DFT results

Within HSE06, the B-Zn pair (B_Si–Zn_Si) in diamond cubic Si (Fd-3m, no. 227) (charge 0, spin 1/2, about Cs symmetry, nucleus: Zn with 3 Si at 2.34 to 2.42 Å, part of the defect, 2.42 Å from the atom with the most spin) (remark: the ground state is unsure; probably depends on the cell's size; the isotropic part lacks core polarization) is found to have a ⁶⁷Zn Fermi contact parameter a of -25.1 MHz and an axial hyperfine parameter b(⁶⁷Zn) (where A∥ = a + 2b) of 10.4 MHz. Within r²SCAN on HSE06 geometries, the N-vacancy pair (N_O–v_O) in wurtzite ZnO (P63mc, no. 186) (charge 0, spin 1/2, about Cs symmetry, nucleus: Zn with 3 O at 1.93 to 1.98 Å, 3.37 Å from the atom with the most spin) (remark: this charge is never the stable one; the isotropic part lacks core polarization) is found to have a ⁶⁷Zn Fermi contact parameter a of 55.5 MHz and an axial hyperfine parameter b(⁶⁷Zn) (where A∥ = a + 2b) of 4.55 MHz. Co on Ga's site in InGaZnO4 (P2/m) (Ga and Zn ordered in rows, charge 0, spin 2, about Cs symmetry, nucleus: Zn with 4 O at 1.98 to 2.01 Å, 3.34 Å from the atom with the most spin, mean of 2 alike) was studied in PBEsol on HSE06 geometries (remark: the isotropic part lacks core polarization), where its ⁶⁷Zn Fermi contact parameter a equals 1.93 MHz and its axial hyperfine parameter b(⁶⁷Zn) (where A∥ = a + 2b) equals 0.45 MHz.